Simulation summary

r2SCAN predicts that calcium magnesium gold oxide (CaMgAu4O8) in I-4 has a volumetric mass density of 9.42 g cm⁻³, an energy relative to the most stable decomposition products of 15 meV per atom and a cohesive energy of 3.96 eV/atom. r²SCAN+rVV10 predicts that Al2CaGe2As2 in R-3m has a volumetric mass density of 4.06 g cm⁻³ and a cohesive energy of 4.04 eV/atom. r2SCAN gives Fe3Cr3W8N16 in P-3m1 a volumetric mass density of 11.14 g cm⁻³, an energy relative to the most stable decomposition products of 23 meV per atom, a cohesive energy of 6.03 eV/atom and a total DOS at the Fermi energy of 0.15 per eV per atom. r2SCAN gives scandium nitride (Sc8N7) in P-3m1 a volumetric mass density of 4.12 g cm⁻³, an energy relative to the most stable decomposition products of 26 meV per atom, a cohesive energy of 6.41 eV/atom and a total DOS at the Fermi energy of 0.15 per eV per atom. r²SCAN+rVV10 predicts that TlSbS4 in Pcca has a volumetric mass density of 5.11 g cm⁻³, an energy relative to the most stable decomposition products of 55 meV per atom and a cohesive energy of 3.11 eV/atom. r2SCAN gives intermetallic Co12Pt17 in I-43m a volumetric mass density of 16.78 g cm⁻³, an energy relative to the most stable decomposition products of 69 meV per atom, a cohesive energy of 5.36 eV/atom and a total DOS at the Fermi energy of 0.71 per eV per atom. r2SCAN predicts that magnesium chromium sulfide (Mg13Cr3S16) in Im-3 has a volumetric mass density of 2.95 g cm⁻³, an energy relative to the most stable decomposition products of 14 meV per atom and a cohesive energy of 4.01 eV/atom. r²SCAN+rVV10 predicts that Hf3Sn5S12 in R-3m has a volumetric mass density of 5.42 g cm⁻³, an energy relative to the most stable decomposition products of 117 meV per atom, a cohesive energy of 4.71 eV/atom and a total DOS at the Fermi energy of 0.22 per eV per atom. r2SCAN gives copper iron aluminum sulfide (CuFe4AlS8) in R3m a volumetric mass density of 3.86 g cm⁻³, an energy relative to the most stable decomposition products of 59 meV per atom, a cohesive energy of 4.17 eV/atom and a total DOS at the Fermi energy of 0.30 per eV per atom. r²SCAN+U+rVV10 gives beta-TiCl3 a volumetric mass density of 2.62 g cm⁻³ and an energy relative to the most stable decomposition products of 33 meV per atom. In experiments on TiCl3 (α, R-3), the density is 2.71 g/cm³ (X-ray diffraction). r2SCAN gives calcium manganese tin antimonide (Ca4Mn4Sn3Sb) in P4mm a volumetric mass density of 4.76 g cm⁻³, an energy relative to the most stable decomposition products of 38 meV per atom, a cohesive energy of 3.37 eV/atom and a total DOS at the Fermi energy of 0.53 per eV per atom. r2SCAN gives cesium molybdenum telluride (CsMo3Te3) in P63/m a volumetric mass density of 6.26 g cm⁻³ and a cohesive energy of 4.11 eV/atom. r2SCAN predicts that hafnium zirconium ruthenium telluride (HfZrRuTe) in P4/nmm has a volumetric mass density of 10.35 g cm⁻³, a cohesive energy of 5.44 eV/atom and a total DOS at the Fermi energy of 0.68 per eV per atom. r2SCAN predicts that TiWO5 in C2/m has a volumetric mass density of 5.69 g cm⁻³, an energy relative to the most stable decomposition products of 64 meV per atom and a cohesive energy of 6.52 eV/atom. r2SCAN gives titanium nickel phosphide (TiNiP) in Pnma a volumetric mass density of 6.19 g cm⁻³, an energy relative to the most stable decomposition products of -111 meV per atom, a cohesive energy of 5.37 eV/atom and a total DOS at the Fermi energy of 0.62 per eV per atom. r2SCAN gives copper tantalum telluride (Cu3TaTe4) in Pc a volumetric mass density of 7.46 g cm⁻³, an energy relative to the most stable decomposition products of 288 meV per atom, a cohesive energy of 3.63 eV/atom and a total DOS at the Fermi energy of 0.49 per eV per atom. r2SCAN predicts that lithium gallium nitride (Li5GaN4) in I-4m2 has a volumetric mass density of 2.76 g cm⁻³, an energy relative to the most stable decomposition products of 85 meV per atom and a cohesive energy of 3.46 eV/atom. r2SCAN gives Ba5Bi6O18 in C2/c a volumetric mass density of 7.71 g cm⁻³, an energy relative to the most stable decomposition products of 9 meV per atom, a cohesive energy of 4.42 eV/atom and a total DOS at the Fermi energy of 0.09 per eV per atom. r2SCAN predicts that NiAs-type SnIr in P63/mmc has a volumetric mass density of 13.30 g cm⁻³, an energy relative to the most stable decomposition products of -20 meV per atom, a cohesive energy of 5.45 eV/atom and a total DOS at the Fermi energy of 0.37 per eV per atom. r2SCAN predicts that NbTaTiO4N2 in P-1 has a volumetric mass density of 7.36 g cm⁻³, an energy relative to the most stable decomposition products of 30 meV per atom and a cohesive energy of 6.91 eV/atom. r2SCAN gives rhombohedral GaLaO3 a volumetric mass density of 7.23 g cm⁻³, an energy relative to the most stable decomposition products of -15 meV per atom and a cohesive energy of 6.02 eV/atom. In the lab, GaLaO3 (perovskite, Pnma) shows a density of 7.208 g/cm³ (from unit-cell volume). r2SCAN gives TlSe-type InGaTe2 in I4/mcm a volumetric mass density of 5.91 g cm⁻³. r2SCAN gives Rh6VO24P5 in C2 a volumetric mass density of 4.49 g cm⁻³, an energy relative to the most stable decomposition products of 11 meV per atom and a cohesive energy of 5.13 eV/atom. PBEsol predicts that lithium nickel germanide (LiNiGe) in P4/nmm has a volumetric mass density of 5.18 g cm⁻³, an energy relative to the most stable decomposition products of 61 meV per atom and a total DOS at the Fermi energy of 0.44 per eV per atom.